Calculated properties

We ran HISS on a (001) slab of Zr3Au2Zn4 in C2/m, No. 12 (21.0 Å thick film) and found that its N(E) within ~0.2 eV of E_F is 0.570 states/eV per atom. We ran DFT (PBEsol) on a (10-10) slab of Zr3Rh2PdAl3 in P-62m, No. 189 (12.3 Å thick film) and found that its surface energy σ is 2.24 J/m^2. We ran DFT (PBEsol) on the point defect V(Cu) (q = 0) in a sheet of CuAsO2 (supercell of 32 atoms) (remark: doubtful) and found that its vacuum work function is 5.08 eV. When the point defect Ca(Pb) in galena (PbS) (sublattice concentration 1/27) is calculated with DFT (r2SCAN), the lattice constant a is 5.966 Å, the average of the 6 shortest interatomic distances from the doping site is 2.892 Å and the atomic volume change ΔΩ/Ω_0 is -0.390 %. When the point defect Pt(Cu) in Sc2Cu2In in P4/mbm, No. 127 (sublattice concentration 1/12) is calculated with DFT (r2SCAN), the lattice constant a is 7.263 Å, the c is 3.413 Å, the average of the 9 shortest interatomic distances from the doping site is 2.759 Å and the atomic volume change ΔΩ/Ω_0 is 0.495 %. When the point defect O(N) (site 1 of 3) in SrMg2CrN4 in Pmn2_1, No. 31 (sublattice concentration 1/16) is calculated with DFT (r2SCAN), the substitution energy is -2.85 eV. We ran DFT (r2SCAN) on Pt substituting for Al (site 3 of 3) in WAl5 in P6322 (1 in 30) and found that its substitution energy is -1.19 eV. When the point defect Ge(Bi) in Mg2BiPO6 in Cmcm, No. 63 (sublattice concentration 1/4) is calculated with hybrid DFT (HSE06), the lattice constant a is 7.794 Å, the b-axis lattice constant is 12.00 Å, the c is 5.247 Å, the average of the 4 shortest interatomic distances from the doping site is 1.905 Å and the atomic volume change ΔΩ/Ω_0 is -0.739 %. When MgFe2 in P6_3/mmc, No. 194 is calculated with PET-OMat-S (machine-learned potential), the bulk modulus is 92 GPa. We ran SOGGA on the (010) surface of YScGe2 in Pmc21 (11.1 Å film) and found that its N(E) within ~0.2 eV of E_F is 0.750 states/eV per atom. When the point defect Na(Pt) in Pt2Al3 in P-3m1, No. 164 (sublattice concentration 1/18) is calculated with DFT (r2SCAN), the N(E) within ~0.4 eV of E_F is 0.185 states/eV per atom. When KRb5Au2Br4 in C2/m, No. 12 is calculated with DFT (r2SCAN), the polycrystalline shear modulus in the Voigt-Reuss-Hill approximation is 6.66 GPa, the VRH-averaged elastic modulus E is 17.13 GPa, the mixing enthalpy with respect to Immm Rb3AuBr2 and Immm K3AuBr2 is 1.973 meV/atom, the Poisson's ratio from the Hill-averaged bulk and shear moduli is 0.286, the speed of sound (longitudinal, polycrystalline) is 2.358 km/s and the transverse wave speed c_T in a polycrystalline solid is 1.292 km/s. We ran DFT (r2SCAN) on LaWN2 in C2/m, No. 12 and found that its theoretical density is 10.09 g/cc, its nearest-neighbor distance averaged over all atoms is 2.184 Å and its average nearest-neighbor distance around W (CN = 4) is 2.017 Å. We ran r2SCAN+rVV10 on the point defect V(F) (q = 0) (site 1 of 3) in MgSnFeF6 in C2, No. 5 (supercell of 27 atoms) and found that its total spin moment m_s of the cell is 11 Bohr magnetons and its highest spin moment of any atom is 3.522 Bohr magnetons. When Sr4BiTe3 in Pm-3m, No. 221 is calculated with r2SCAN+SOC, the N(E) within ~0.4 eV of E_F is 0.434 states/eV per atom. When the point defect O(C) (site 1 of 2) in Zr8Al2C3N3 in P-3m1, No. 164 (sublattice concentration 1/9) is calculated with hybrid DFT (HSE06), the N(E) within ~0.4 eV of E_F is 0.274 states/eV per atom.